Computed values

* chalcopyrite CuBSe₂: MACE-MPA-0 (machine-learned potential) elastic stiffness constant C44 44.82 GPa, polycrystalline Poisson's ratio ν (Hill average) 0.320, polycrystalline longitudinal sound velocity 5.010 km/s, transverse sound velocity vt of the polycrystalline aggregate 2.578 km/s, Debye temperature from elastic constants 330.3 K